DFT results

## substitutional fluorine impurity (F_O) in amorphous In-Ga-Zn-O of composition In:Ga:Zn = 1:1:2, at an O site originally bonded to Zn at 1.97 Å, Zn at 2.07 Å, In at 2.13 Å, In at 2.29 Å
HSE06 (relaxed in HSE06) results
remark: a learned potential made the glass; not checked against measurements; one site in one model
energy of the oxygen vacancy filling reaction with half a molecule of F2 (defect charge 0 unfilled and +1 filled, Fermi level at the conduction band minimum, negative if favoured): -4.30 eV
energy of the oxygen vacancy filling reaction with half a molecule of F2 (defect charge +2 unfilled and +1 filled, Fermi level at the conduction band minimum, negative if favoured): -5.25 eV

## bare monoclinic WO3(001), ordered monolayer of the phosphonic acid C11H25O4P (R-PO(OH)2 → RPO3H* + H*, R = 11-hydroxyundecyl, H* on a surface anion)
r2SCAN+rVV10 on rev-vdW-DF2 geometries results
remark: this kind of calculation missed its lab check; at one density or more, protons moved, so the layer isn't quite the equation's product
surface coverage giving the lowest energy per molecule, out of 1.84 and 3.69: 3.69 molecules/nm²

## free-standing hexagonal BN monolayer with one B atom replaced by Mo
rev-vdW-DF2 results
remark: the electrons may not be bound; such values missed their lab check
(0/-) defect level above the top of the valence band: 4.36 eV
charge-state transition energy E(0/-1) on the absolute vacuum scale: -1.61 eV

## gallium arsenide, Nb-for-Ga substitution, neutral, 2 unpaired electrons
r2SCAN meta-GGA results
distance of the niobium atom from its nominal lattice position: 0.01 angstrom

## SiO2 (amorphous, Si-CH3 coverage 4.1 nm⁻²), C atom (in C7H6O; bonded to H and 2 C; one of 5 alike) of reacted benzaldehyde (turned into C8H9O (with CH3 from the slab, on Si)), coverage 0.69 per nm²
HSE06 ΔSCF on r2SCAN+rVV10 geometries results
remark: its lab check passed, but had no case like this; one small patch, and a learned potential made the glass; other products may be lower
C 1s core-level binding energy (CLBE, from the surface's pre-adsorption vacuum level, aligned to one measured peak): 289.17 eV

## bixbyite indium oxide, Mg-for-In substitution, C2-symmetric In site, charge -1, no free-carrier scattering, 1e20 defects/cm³, 300 K, relaxation-time approximation
r2SCAN + T-matrix and Boltzmann transport results
remark: this method missed its lab check on dopants that give free carriers; the defect's scattering is probably a little low
ν at 50% cumulative κ_L: 1.5 THz
MFP at the 50% point of the phonon thermal conductivity accumulation function: 120 nm

## gaseous C9H27ClSi4 (SMILES C[Si](C)(C)[Si](Cl)([Si](C)(C)C)[Si](C)(C)C), from the crystal with space group Pa-3, 8 formula units per primitive cell
rev-vdW-DF2 results
net dipole moment: 2.21 D
mean distance between bonded silicon and chlorine atoms: 2.132 angstrom
mean distance between bonded silicon and carbon atoms: 1.888 angstrom
mean Si-Si bond length: 2.358 Å

## interstitial hydrogen in amorphous indium tin oxide (In:Sn = 9:1), charge +1, as a hydroxyl whose O is bonded to In at 2.24 Å, In at 2.25 Å, In at 2.51 Å, with the next O 1.93 Å from H
r2SCAN meta-GGA results
remark: a learned potential made the glass; this method's wavenumbers just missed their lab check
harmonic ν(O-H): 3379 1/cm
O-H bond length: 0.984 angstrom
H Bader charge: 0.60 e

## the gas-phase dissociative electron attachment e⁻ + AlH2(NEt2) → AlH2⁻ + NEt2
ωB97M-V//ωB97X-D3(BJ) results
remark: not checked against measurements
thermochemical threshold at 0 K: 2.94 eV

## amorphous InGaZnO4, O atom (bonded to 1 In and 2 Zn; 1.63 Å from the defect) at interstitial H (charge -1; as a hydroxyl; nearest metals In at 2.4 Å, Zn at 2.5 Å, Ga at 2.6 Å, Zn at 2.9 Å and In at 3.0 Å)
r2SCAN meta-GGA results
remark: such values missed their lab check; a learned potential made the glass; the structure isn't a minimum in HSE06; it may ionize in a larger cell; metals trap two of the electrons, and in HSE06 such forms are almost never as stable as charge +1; the sign means little, as η is near 1
C_Q(¹⁷O): -2.49 MHz
quadrupolar asymmetry parameter η_Q: 0.94

## H-terminated Si(100)-(2×1) (one H per dimer atom), band of the Si-H stretch of SiH bonded to three Si (one mode per cell) at the reacting site before the step Si-H* + AlMe3 → Si-AlMe2* + CH4, 1.2 nm² cell
rev-vdW-DF2 results
mean length of the bonds involved in the stretch: 1.505 angstrom

## rhombohedral antimony telluride, interstitial H atom
r2SCAN+rVV10 with HSE06 band edges results
remark: a lower state may be missing; this method missed its lab check
highest stable charge q: 1 e
q_min (lowest stable charge state): -1 e